DFT results

A Zn atom (neighbours O at 1.97, 1.99 and 2.03 Å; nearest metal Zn at 2.54 Å; 4.5 Å from the defect) with the most spin in its sphere at an O vacancy holding one H (charge 0; as H on metal; the missing O was bonded to 2 Ga and 1 Zn; nearest metals Ga at 1.9 Å, Ga at 2.1 Å, Zn at 2.5 Å, Zn at 2.8 Å and Zn at 2.8 Å) in amorphous Ga-Zn oxide (Ga:Zn = 1:5) was studied in LAK on r²SCAN geometries (remark: not checked against measurements; a learned potential made the glass; it may ionize in a larger cell; the isotropic part lacks core polarization; this form is never the stable one in HSE06), where its a_iso(⁶⁷Zn) equals 390 MHz, its zinc-67 principal hyperfine parameter A of smallest magnitude equals 377 MHz, its principal ⁶⁷Zn HFCC (middle in magnitude) equals 382 MHz and its principal value of A(⁶⁷Zn) with the largest magnitude equals 410 MHz. A Zn atom (neighbours O at 1.88, 1.89 and 1.91 Å; nearest metal Zn at 2.87 Å; 2.3 Å from the defect) at an O vacancy holding one H (charge 0; as H on metal; the missing O was bonded to 1 Ga and 2 Zn; nearest metals Ga at 1.9 Å, Zn at 2.0 Å, Zn at 2.3 Å, In at 2.8 Å and Zn at 3.5 Å) in amorphous mixed oxide of indium, gallium and zinc in the atomic proportions 1:1:4 was studied in HSE06 on r²SCAN geometries (remark: not checked against measurements; a learned potential made the glass; it may ionize in a larger cell; the isotropic part lacks core polarization; this form is never the stable one in HSE06), where its a_iso(⁶⁷Zn) equals 14.5 MHz, its zinc-67 principal hyperfine parameter A of smallest magnitude equals 13.1 MHz, its principal ⁶⁷Zn HFCC (middle in magnitude) equals 13.6 MHz and its principal value of A(⁶⁷Zn) with the largest magnitude equals 16.8 MHz. A Zn atom (neighbours O at 1.91, 1.95 and 2.01 Å; nearest metal Zn at 2.84 Å; 1.88 Å from the defect) at an O vacancy with one H 2.8 Å away (charge 0; as H on metal; the missing O was bonded to 1 Ga and 3 Zn; the metals nearest to the vacant site are Zn at 1.9 Å, In at 2.2 Å, Zn at 2.6 Å, Zn at 2.7 Å and Zn at 3.1 Å) in a-InGaZnO₄ (cooling rate 3 K/ps) was studied in r²SCAN (remark: not checked against measurements; a learned potential made the glass; it may ionize in a larger cell; the isotropic part lacks core polarization; this form is never the stable one in HSE06), where its a_iso(⁶⁷Zn) equals 242 MHz, its zinc-67 principal hyperfine parameter A of smallest magnitude equals 235 MHz, its principal ⁶⁷Zn HFCC (middle in magnitude) equals 236 MHz and its principal value of A(⁶⁷Zn) with the largest magnitude equals 256 MHz.